Computed values

formula & symmetry & functional & remark & enthalpy of formation [eV per atom] \\
\hline
Zr$_{6}$MnPb$_{2}$ & P$\bar{6}$2m, No. 189 & optPBE-vdW & - & -0.20 \\
CsRhSe$_{2}$ & P$\bar{3}$m1, No. 164 & DFT-PBEsol & - & -0.70 \\
MoRu$_{3}$Si$_{2}$ & P4/mmm, No. 123 & MS1 & doubtful: it includes the strain energy of another functional's geometry & -0.46 \\
PdCu3Ag5 & Imm2 & optB86b-vdW & doubtful: it includes the strain energy of another functional's geometry & 0.03 \\
Y2RuIn3 & P63/mmc & DFT-PBEsol & - & -0.43 \\
Ti$_{4}$Nb$_{2}$Ni$_{9}$ & Cm, No. 8 & r2SCAN+rVV10 & - & -0.26 \\
AgH$_{3}$NBr & P2$_{1}$/m, No. 11 & rev-vdW-DF2 & doubtful: it includes the strain energy of another functional's geometry & -0.42 \\
RhCo$_{3}$ & P6$_{3}$/mmc, No. 194 & DFT-r2SCAN & - & -0.02 \\
Hf$_{6}$MnVN$_{2}$ & Amm2, No. 38 & SevenNet-0 (machine-learned potential) & - & -0.75 \\
Mn2FeB2 & P4/mbm & DFT-HSE06 & doubtful: it includes the strain energy of another functional's geometry & 0.06 \\
Li$_{4}$IrO$_{4}$ & I4/m, No. 87 & DFT-PBEsol & not the ground state & -1.54 \\
Na$_{2}$Ba$_{6}$PN & P$\bar{3}$m1, No. 164 & DFT-r2SCAN & - & -0.47 \\
Fe$_{4}$CoSi & P4/mmm, No. 123 & DFT-r2SCAN & - & -0.16 \\
Rh$_{5}$Co$_{8}$Ni$_{3}$ & P3m1, No. 156 & SevenNet-l3i5 (machine-learned potential) & - & 0.04 \\
Cr$_{2}$MoCo$_{5}$ & Cmmm, No. 65 & DFT-r2SCAN & - & 0.33 \\
double perovskite La$_{2}$NiTiO$_{6}$ & - & WC & doubtful: it includes the strain energy of another functional's geometry & -3.04 \\
Rb4SSe & R-3m & DFT-HSE06 & - & -1.12 \\
SnPb$_{5}$SeTe$_{5}$ & Pm, No. 6 & DFT-PBEsol & - & -0.38 \\
Ca$_{8}$PdAu$_{5}$Zn$_{2}$ & Fmm2, No. 42 & DFT-PBEsol & - & -0.63 \\
Au$_{3}$In$_{3}$S$_{3}$Te$_{2}$Se & Cm, No. 8 & GAM & doubtful: this method may have relaxed the cell to another structure than the given one & -0.16 \\
CsRb$_{3}$Ca$_{2}$H$_{8}$ & Amm2, No. 38 & DFT-r2SCAN & - & -0.43 \\
KLi$_{2}$F$_{3}$ & I4/mmm, No. 139 & PET-MAD-S 1.6 (machine-learned potential) & - & -3.11 \\
Al$_{2}$Te$_{2}$Se & I4$_{1}$md, No. 109 & PET-MAD-S 1.6 (machine-learned potential) & - & -0.66 \\
KBaBi & P6$_{3}$/mmc, No. 194 & PET-MAD-S 1.6 (machine-learned potential) & - & -0.96 \\